{"compound": "a free-standing (100) film of 8 cation layers cut from tetragonal (P42/nmc) Hf0.5Zr0.5O2", "system": "indexed on a 3.6 × 3.6 × 5.2 Å cell, Hf and Zr in alternate planes, with 5 H2O taken up on each face per 37 Å² cell", "method": "one-shot HSE06 on r2SCAN+rVV10 orbitals and geometries", "remark": "this method missed its lab check; it may have no barrier to the lower form; some molecules are loosely bound and turn easily; sensitive to the arrangement of H; only metastable; the k-mesh can miss a band edge", "ionisation energy from the bulk band edge (mean of both faces) [eV]": 6.71}